Calculated properties

Compound; Symmetry; System; Method; Remark; ε(0)
Ac1 K2 La1 Te4; P2/m; -; PBEsol; -; 12.8
Ba3MgO4; R-3c; -; r2SCAN+D4; -; 27.7
O1 S2 Sr3; P3̄m1; -; PBEsol; -; 17.0
BeCdZn2Te4; Cm; -; PBEsol; -; 11.0
Al1 In1 S4 Zn1; I4̄; (100) biaxial strain, ε = +3%; r2SCAN; -; 8.4
O1 S1 Zn2; I4̄2d; -; PBEsol; doubtful; 10.4
Bi1 Lu2 O6 Sb1; R3; (0001) biaxial strain, ε = -0.5%; PBEsol; -; 16.9
Lu2Sc2InN5; R3m; -; PBEsol; doubtful; 55.5
Cl6 Rb1 Sr1 Tl1; P312; constrained to the CsSrTlCl₆ lattice; r2SCAN; -; 7.0
Br6 Cd1 Rb1 Y1; P312; -; PBEsol; -; 7.4
Br2 Cl2 Cs2 Pt1; Pmm2; (001) biaxial strain, ε = -1%; r2SCAN; -; 4.7
Cs1 F4 O2 Os1 Rb1; Cm; (001) biaxial strain, ε = +3%; PBEsol; doubtful; 12.4
Ba2 Li1 O4 Sc1; P4/mmm; -; r2SCAN+D3(BJ)-ATM; -; 21.4
Ba1 Cd1 O1 Se1; P6₃mc; (0001) biaxial strain, ε = +1.5%; r2SCAN; -; 11.5
Cl2 La2 O6 S1 Se1; Pm; -; PBEsol; -; 9.4
Cd1 Mg1 S1 Se1; R3m; (0001) biaxial strain, ε = -1.5%; r2SCAN; -; 7.8
Cd1 Mg2 S3; Cc; constrained to the Mg₂ZnS₃ lattice; PBEsol; -; 6.9
Be2 Br3 Cl3 Cs2; P1; -; PBEsol; -; 5.7
Cu1 Ga1 Mg2 Se4; I4̄2m; +2.4% uniaxial strain parallel to [110]; r2SCAN; -; 8.6
Br6 Sr1 Th1; R3̄; +2% (0001) biaxial strain, out-of-plane dimension fixed; r2SCAN; -; 7.1
CsYW2O8; P-3m1; -; PBEsol; -; 6.9
Ba2 O3 Sr1; Immm; -3% uniaxial strain parallel to [010]; r2SCAN; -; 57.1
MgCdZn2S4; I-42m; +1.5% uniaxial strain along [110], other dimensions held; r2SCAN; -; 8.3
magnesium chloride; I4̄2d; -; PBEsol; -; 4.0